DFT results

| Crystal | Space group | System | Functional | Remark | Result |
|---|---|---|---|---|---|
| 4H-carborundum | P6_3mc | (B_Si + Al_Si) complex, 4H polytype, charge 0, on the Si site with 4 C at 1.88 to 1.89 Å and the Si site with 4 C at 1.89 to 1.90 Å, atom: Al with 4 C at 1.97 to 2.05 Å, part of the defect | PBEsol ΔSCF on r²SCAN geometries | such values missed their lab check, which had only other elements | Al 2p core-level shift with respect to Al_Si in the -1 charge state 0.60 eV |
| amorphous Ga2O3 | - | O atom (bonded to 3 Ga; 3.86 Å from the defect) at interstitial H (charge -1; as a hydroxyl; nearest metals Ga at 2.3 Å, Ga at 2.3 Å, Ga at 2.4 Å, Ga at 2.5 Å and Ga at 2.9 Å) | HSE06 on r²SCAN geometries | such values missed their lab check; a learned potential made the glass; metals trap two of the electrons; includes a lasting rearrangement of the glass | C_Q(¹⁷O) 4.76 MHz |
| GeSe2 in the amorphous state | - | one NH3 molecule, deepest energy well in a single cell, centered 1.65 Å from the closest atom of the undisturbed matrix, with a closest contact of 2.00 Å between N and Ge | r²SCAN on r²SCAN+rVV10 geometries | not checked against measurements; a learned potential made the glass; bonds of the glass change | dissolution energy (referenced to the free gas, negative if favorable) -0.40 eV |
| R3m InGaZnO4 with 11.1% of the Ga atoms replaced by Se (1.4×10²¹ cm⁻³) | - | crystal with separate Ga and Zn layers, neutral dopants in a periodic supercell, undoped r2SCAN lattice parameters, C_s site symmetry, without SOC | LAK on r²SCAN geometries | not checked against measurements; another form is close in energy, and other methods may prefer it | theoretical mean energy of the majority-spin Se p level in the gap above the valence band edge 0.81 eV; theoretical minimum energy of the majority-spin Se p impurity band in the band gap, measured from the valence-band edge 0.77 eV; theoretical top of the spin-majority Se p states within the gap relative to the valence band maximum 0.84 eV; filling fraction of the majority-spin Se p impurity level within the gap 100 %; majority-spin Se p gap-level weight on Se 42 % |
| the first intermediate in the aqueous cleavage of the Si-O bond of Si(OH)3-OB(OH)3⁻ (a cluster model of borosilicate glass) by two HF | - | 3 further explicit waters, etchant at 1 mol/L, its parts already together, associative path; at this point: adduct | ωB97M-V/SMD//B3LYP-D4 | - | WBI of the Si–O bond to the leaving group 0.69; charge of the central Si in Knizia's intrinsic atomic orbital scheme 1.89 e; IAO partial charge of the leaving oxygen atom -0.90 e; WBI of the newly formed Si–F bond 0.38 |
| amorphous ternary oxide containing gallium and zinc in a mole ratio of 1 to 2 | - | Zn atom (bonded to 4 O; to 5 O without the defect; 3.22 Å from the defect) at an O vacancy (charge 0; the missing O was bonded to 1 Ga and 3 Zn; nearest metals Zn at 1.4 Å, Zn at 1.8 Å, Zn at 1.8 Å, Ga at 3.2 Å and Zn at 3.2 Å) | LAK on r²SCAN geometries | such values missed their lab check; a learned potential made the glass; includes a lasting rearrangement of the glass | ⁶⁷Zn NQCC (C_Q) 38.0 MHz |
| a-InGaZnO4 cooled at a rate of 270 × 10¹² K/s | - | O atom (bonded to 1 In and 2 Ga; 3.38 Å from the defect) at an O vacancy with one H 2.1 Å away (charge -1; as H on metal; the missing O was bonded to 1 Ga and 3 Zn; the metals nearest to the vacant site are Ga at 1.7 Å, Zn at 1.8 Å, Zn at 2.0 Å, Zn at 2.6 Å and Zn at 2.7 Å) | r2SCAN meta-GGA | such values missed their lab check; a learned potential made the glass; it may ionize in a larger cell; metals trap two of the electrons, and in HSE06 such forms are almost never as stable as charge +1; includes a lasting rearrangement of the glass | C_Q(¹⁷O) 5.20 MHz; asymmetry η_Q of the quadrupole coupling tensor 0.21 |
| wurtzite GaN | P63mc | B on Ga's site next to Mg on Ga's site, charge 0, spin 1/2, about C1 symmetry, nucleus: N with 3 Ga at 1.93 to 1.94 Å, with the most spin | PBEsol on HSE06 geometries | - | ¹⁴N isotropic hyperfine coupling constant 19.5 MHz; nitrogen-14 anisotropic hyperfine parameter (A∥ − a)/2 28.1 MHz; quadrupolar coupling constant C_Q for nitrogen-14 2.78 MHz; spin density integrated over the atom's Voronoi cell 0.619 electrons |
| Si dangling bond (backed by two Si and one O) with Al in place of the Si near the interface of SiO2 on Si0.75Ge0.25(001) strained to Si | - | in the Si0.75Ge0.25, 0.8 Å away from interface 2 | HISS | one site in one model; shallow levels aren't counted | q (E_VBM ≤ E_F ≤ E_CBM, Si0.75Ge0.25) 0.00 e |
| interstitial Hf solute atom in hydrogen-containing amorphous silicon nitride (SiN:H, 20% H) | - | charge state q = +3, electron chemical potential at midgap, average over the cells' most stable sites | PBEsol on r²SCAN geometries | not checked against measurements; the glass is a bond-switching model; the guest binds to a flaw of the glass in some cells | solution energy referenced to bulk Hf 2.74 eV; E_sol vs. isolated Hf atom -4.32 eV |
| Ge dangling bond (backed by two Si and one Ge) with added OH near the interface of SiO2 on relaxed Si0.5Ge0.5(001) | - | in the Si0.5Ge0.5, 0.5 Å away from interface 2 | HISS | one site in one model; a metastable level in HSE06; a lower structure may be missing; the passivant doesn't stay bonded at the defect; the defect moves or rebonds away from this site; its rebonding leaves an atom further out short of a bond; its depth differs with its charge; the same calculation in HSE06 missed its lab check | energy of the -1/-2 transition level relative to the valence-band edge of Si0.5Ge0.5 1.14 eV |
| hydroxylated anatase TiO2 (001) facet with 4.7 singly coordinated OH groups per nm² | - | surface O atom (bonded to 2 Ti, and to Hf of the adsorbate; 1.4 Å below the adsorbate-free surface's top heavy atom) beside intact adsorbed Hf(OMe)4, adsorbate coverage of 0.78 per nm² | PBEsol ΔSCF on r²SCAN+rVV10 geometries | its lab check passed, but had no case like this; the real surface's full reconstruction is left out | O 1s core ionization energy (relative to the vacuum level of the surface with no adsorbate, calibrated using one experimental peak) 535.56 eV; O 1s core-level shift with respect to the substrate line -0.13 eV |
| (Lu, F) co-doped rutile TiO2 with 1 Lu replacing Ti and 1 F replacing O in 16 formula units | - | lowest-energy configuration found, relaxed at zero stress, space group Cm, ideal rutile axes a ≤ b, single domain, clamped, 0 K | r²SCAN+rVV10 with PBEsol's Born charges and ε∞ | this method missed its lab check; the rutile cell can't hold a distortion that may lower it; a very soft mode makes the permittivity uncertain along one axis; functionals disagree over twofold along one direction; the cell is polar, so this may be a frozen ferroelectric's response; undoped rutile TiO2 comes out much too soft | Tr(ε_static)/3 560; a-axis static dielectric constant 342; total (electronic + ionic) dielectric constant along b 342; c-axis static dielectric constant 1010 |
| an adlayer of atomic C on Rh(100) | - | 1.16 nm² cell | rev-vdW-DF2 | the surface itself rearranges | mean reaction energy per adsorbate for forming the adlayer from CH4(g) and H2(g), at 15.5 nm⁻² 1.50 eV |
| cubic aluminium | Fm-3m | Rh randomly substituted for Al, mean over directions with stationary atoms, 12.0 defects for every 100 sites of the host lattice | LDA + Kubo-Greenwood on PBEsol geometries | - | residual electrical resistivity 44.6 μΩ-cm; residual resistivity per unit defect concentration 3.7 μΩ cm per % of sites |
| hydrogen-passivated Si(100)-2×1 surface with one H bonded to each dimer Si atom | - | reaction Si-H* + Zr(MeCp)2Me(OMe) → Si-Zr(MeCp)2(OMe)* + CH4 (ligand exchange on a hydrogen-ended surface), cell area 1.18 nm² | transition-state theory on rev-vdW-DF2//r²SCAN+rVV10 | not checked against measurements; crowded by its periodic images | common logarithm of the rate coefficient in s⁻¹ for reaction from the adsorbed state at T = 100 °C -2.4; common logarithm of the rate coefficient in s⁻¹ for reaction from the adsorbed state at T = 200 °C 0.9; common logarithm of the rate coefficient in s⁻¹ for reaction from the adsorbed state at T = 300 °C 3.0; common logarithm of the rate coefficient in s⁻¹ for reaction from the adsorbed state at T = 400 °C 4.4 |
| zircon-type ZrSiO4 | - | N_O, net spin moment: 1 μB for charge +2, 0 μB for charge +1, metastable defect configuration for charge +2 | HISS | one charge is never the lowest (negative U); the same atoms are lower as another defect; this method missed its lab check | (2+/+) level relative to the valence band maximum 1.60 eV; (2+/+) level's depth below the conduction band minimum 5.82 eV |
| reaction MoH2(cyclo[C(CH2CH2)CHCHCHCH])(EtCp)* → MoH2(EtCp)* + cyclo[C(CH2CH2)CHCHCHCH]* on Mo(110) | - | - | harmonic transition-state theory on RPBE//rev-vdW-DF2 | an adsorbate's ring lies on the surface, and has nearly left its metal | log10 of the forward rate coefficient in s⁻¹ at 200 °C 9.6; log10 of the forward rate coefficient in s⁻¹ at 300 °C 10.2; log10 of the forward rate coefficient in s⁻¹ at 400 °C 10.7 |
| amorphous phase of In-Ga-Zn-O with 3:1:1 cation stoichiometry | - | In atom (bonded to 6 O at 2.12 to 2.30 Å), quenched sample no. 8, free of defects | r²SCAN with semicore states | such values missed their lab check, which had only other elements; a learned potential made the glass | quadrupole coupling constant C_Q of ¹¹⁵In 251 MHz |
| monoclinic zirconium(IV) oxide | - | (N_O + Ca_Zr) complex, charge +2, spin 1/2, on the O site with 3 Zr at a mean 2.09 Å, about C1 symmetry, nucleus: Zr with 7 O at 2.04 to 2.49 Å, 3.41 Å from the atom with the most spin | HSE06 hybrid DFT | the isotropic part is numerically unsure by about 3 MHz; the isotropic part lacks core polarization | A(⁹¹Zr) principal value (smallest in magnitude) -5.38 MHz; intermediate-magnitude principal value of the ⁹¹Zr hyperfine tensor -5.52 MHz; largest-magnitude principal value of the ⁹¹Zr hyperfine tensor -9.87 MHz |
| hydroxylated wurtzite ZnO(0001), with 5.6 bridging OH per nm² | - | etch step *Zn + *OH + HF(g) + HF(g) → *Zn-F + HF(g) + H2O(g) (HF turning OH into H2O, with a second HF as the proton's relay), 1.08 nm² cell | r²SCAN+rVV10 | not checked against measurements; the polar slab has an unscreened field; the product is barely a minimum | final-state energy relative to the separated reactants (products still adsorbed) -2.56 eV; product desorption energy (total for both gas molecules) 2.14 eV |
| hydroxylated α-cristobalite SiO2(101) (single silanols, 4.9 OH/nm²) | - | reaction O-Si(NCO)3* + H2O → O-Si(NCO)2(OH)* + HNCO (co-reactant's ligand exchange; following O-H* + Si(NCO)4 → O-Si(NCO)3* + HNCO; the grafted Si is bonded to one O of the surface), cell area 1.63 nm² | transition-state theory on rev-vdW-DF2//r²SCAN+rVV10 | r2SCAN+rVV10 missed its lab check on barriers | common logarithm of the rate coefficient in s⁻¹ for reaction from the adsorbed state at T = 300 °C 3.7; common logarithm of the rate coefficient in s⁻¹ for reaction from the adsorbed state at T = 400 °C 4.7 |
| hexagonal niobium(III) nitride | P-6m2 | La_Nb, rich limits from the elemental reference phases or the onset of spontaneous vacancy formation, neglecting secondary compound phases | r2SCAN meta-GGA | not checked against measurements | solution energy of La under Nb-rich conditions, relative to bulk La 4.10 eV; solution energy of La under N-rich conditions, relative to bulk La 1.44 eV |
| hexagonal titanium diboride | P6/mmm | Au_Ti | RPBE on r²SCAN geometries | not checked against measurements; may not be converged with the cell's size | dissolution energy of Au with elemental bulk Au and Ti as reference states 7.25 eV |